DFT results

| crystal | theory | remark | result | lab value |
|---|---|---|---|---|
| HfAl$_{3}$ on top of CdTe(001) | r²SCAN with HSE06 band edges | this method failed its lab check | electron barrier -0.23 eV; hole barrier 1.47 eV | - |
| ScNi2 on AlN(000-1) | r²SCAN with HSE06 band edges | this method failed its lab check | electron barrier 1.51 eV; hole barrier 4.10 eV | - |
| R-3m PtCoO2(0001) on P-3m1 Pd3P2S8(0001) | r²SCAN+rVV10 with HSE06 band edges | this method failed a lab check: a barrier's change between two metals on one substrate | electron barrier 1.00 eV; hole barrier 1.52 eV | - |
| In(101) on a zinc blende-type SiC(110) substrate | r²SCAN+rVV10 with HSE06 band edges | - | electron barrier 0.63 eV | In on SiC (6H): Schottky barrier for electrons = 0.84 eV (300 K, n-type, I-V) |
| Pm-3m YbHg(110) on Fd-3m La2Zr2O7(110) | r²SCAN+rVV10 with HSE06 band edges | this method failed a lab check: a barrier's change between two metals on one substrate | electron barrier 1.16 eV; hole barrier 4.39 eV | - |
| CuAu(101) on an YOF(0001) substrate | r²SCAN+rVV10 with HSE06 band edges | - | electron barrier 3.52 eV | - |
| TiSi$_{2}$ on top of Si(100), with segregated Pt | r²SCAN with HSE06 band edges | this method failed its lab check | electron barrier 0.63 eV; hole barrier 0.49 eV | - |
| Hf$_{2}$Si on top of AlAs(001) | r²SCAN with HSE06 band edges | this method failed its lab check | electron barrier 0.74 eV; hole barrier 1.26 eV | - |